Calculated properties

Calculations on LaAgSb [P63/mmc] with LDA (remark: doubtful: it includes the strain energy of another functional's geometry) yield a formation energy from the elements of -0.79 eV per atom.